a-Si:H (10% H, H12Si108 cell), reaction Si-Si + HBr → Si-Br + H-Si of one molecule with one Si-Si bond, at a representative 2.29 Å bond whose attacked Si binds 1 H and 3 Si and whose leaving Si binds 4 Si at 103°, 113° and 123° to the bond by rev-vdW-DF2 on r²SCAN+rVV10 geometries (remark: barely checked against measurements; a learned potential made the glass; probably about 0.2 eV too low, to judge by coupled cluster on molecules; next to no barrier is left with zero-point energy; the attacked bond doesn't fully break) => energy barrier relative to the most stable pre-reaction complex at the bond -0.01 eV
individual Ti adatom on Mo(110) at +1.5% (tensile) in-plane biaxial strain by RPBE (remark: not checked against measurements) => hopping barrier along the easiest diffusion direction 0.327 eV
amorphous InGaZnO4, O atom (neighbours Zn at 2.03 Å (which has 4 O), Zn at 2.14 Å (4 O), In at 2.16 Å (5 O), In at 2.18 Å (6 O); 2.6 Å from the defect) at an O vacancy holding one H (charge -1; as H on metal; the missing O was bonded to 3 In and 1 Zn; nearest metals In at 2.1 Å, In at 2.1 Å, In at 2.4 Å, Zn at 2.4 Å and Zn at 3.0 Å) by LAK on r²SCAN geometries (remark: such values missed their lab check; a learned potential made the glass; it may ionize in a larger cell; metals trap two of the electrons, and in HSE06 such forms are almost never as stable as charge +1) => ¹⁷O quadrupolar coupling constant C_Q -3.12 MHz, ηQ 0.70
amorphous In-Ga oxide (In:Ga = 1:1), 13 non-hydroxyl O atoms (those within 4 Å of the defect) at interstitial H (charge -1; as a hydroxyl; nearest metals In at 2.4 Å, Ga at 2.6 Å, In at 2.8 Å, Ga at 3.1 Å and Ga at 3.3 Å) by r2SCAN (remark: not checked against measurements; a learned potential made the glass; metals trap two of the electrons, and in HSE06 such forms are almost never as stable as charge +1; without the cell's charged background, about 0.2 eV higher per unit of positive charge) => mean initial-state ΔEB(O 1s) relative to the same atoms with no defect -0.07 eV
(110) surface of tungsten with a 2×1 superstructure of oxygen in threefold hollows at half-monolayer coverage, Cl atom (bonded to 3 W of the surface) of the adsorbed product of the step MoO2Cl2 → MoO2Cl* + Cl*, surface coverage 0.88 nm⁻² by RPBE ΔSCF on r²SCAN+rVV10 geometries (remark: its lab check passed, but had no case like this; the product may have lower forms) => Cl 2p3/2 binding energy (referenced to the Fermi level, calibrated to one measured line) 199.24 eV
gaseous PH(NHMe)2, name: bis(methylamino)phosphine by G0W0@ωB97X-D3(BJ)//ωB97X-D3(BJ) => negative of the energy of occupied level 1 relative to vacuum, counted from the highest, degenerate levels grouped 8.9 eV, negative of the energy of occupied level 2 relative to vacuum, counted from the highest, degenerate levels grouped 9.2 eV, negative of the energy of occupied level 3 relative to vacuum, counted from the highest, degenerate levels grouped 10.0 eV, negative of the energy of occupied level 4 relative to vacuum, counted from the highest, degenerate levels grouped 13.1 eV, negative of the energy of occupied level 5 relative to vacuum, counted from the highest, degenerate levels grouped 13.2 eV, negative of the energy of occupied level 6 relative to vacuum, counted from the highest, degenerate levels grouped 14.3 eV
vacant As site close to the coherent, pseudomorphic In0.5Ga0.5As/InP(001) interface, 0.8 Å deep in In0.5Ga0.5As from interface 1, site coordinated by 1 Ga and 3 In by TASK (remark: one site in one model; a metastable level in HSE06; the same calculation in HSE06 missed its lab check) => thermodynamic charge transition level ε(+1/0) referenced to the In0.5Ga0.5As valence band maximum 0.52 eV, thermodynamic charge transition level ε(0/-1) referenced to the In0.5Ga0.5As valence band maximum 0.49 eV
iodine transfer from cyclo[CH(SiI2)CHCHCHCH]* to the Si-terminated ZrSi2(021) surface (axes c < a < b), giving cyclo[CH(SiI)CHCHCHCH]* + I* by rev-vdW-DF2 (remark: this method missed its lab check; the saddle is mainly another motion than the bond's breaking) => barrier height from the adsorbed reactant to the transition state 0.17 eV
a-InGaZnO (In:Ga:Zn = 1:4:1) with one O atom replaced by N, mean of the values at the individual sites by DD-PBE0 (remark: a learned potential made the glass; not checked against measurements, and a related check on crystals missed; a single hole may be bound too weakly) => effective correlation energy U 0.04 eV
Si(NH2)2(OH)-NHSiH3 + H3PO4 reaction in water (Si–N bond breaking, silicon nitride cluster model), no explicit water beyond the model, etchant concentration 1 mol·L⁻¹, associative mechanism by ωB97M-V/SMD//B3LYP-D4 (remark: this method missed its lab check) => Eel(reactant complex) − Eel(separated reactants) -88.9 kJ/mol, Eel(TS1) − Eel(separated reactants) for Si–O bond formation with H transfer -76.9 kJ/mol, electronic energy ΔE of the first intermediate (an adduct) with the separated reactants as zero -150.5 kJ/mol, electronic energy change on forming the second intermediate (an adduct) from the isolated reactants -114.0 kJ/mol, E_elec(TS3, H transfer) − ΣE_elec(isolated reactants) -99.1 kJ/mol, relative electronic energy of intermediate 3 (adduct, separated reactants as zero) -130.4 kJ/mol
antipolar Pbca phase of ZrO2 with Sc substituted on 12.5% of the cation sites and 3.12% of the O sites vacant for charge compensation, in-plane lattice fixed to the polar phase's (111) plane at 0% biaxial strain, most stable orientation of this phase, one Zr28Sc4O62 special quasirandom structure by r²SCAN+rVV10 (remark: not checked against measurements; the polar phase is strongly distorted) => relative energy (polar Pca2_1 film = 0) -4.2 meV per formula unit
a-ZrO2/a-Al2O3 stack, Zr atom (bonded to 6 O at 2.04 to 2.16 Å; 2.4 Å from the defect's centre; 2.8 Å into the amorphous ZrO2 from the interface) at an O vacancy (charge +2; 1.9 Å into the amorphous ZrO2 from the interface) in a stack by HSE06 ΔSCF (remark: atoms' shifts narrowly missed their lab check; one small model of the interface; includes a wider rearrangement of the stack; atoms move off their sites; the defect has rebonded away from its first site) => change in the same atom's Zr 3d binding energy on introducing the defect 0.48 eV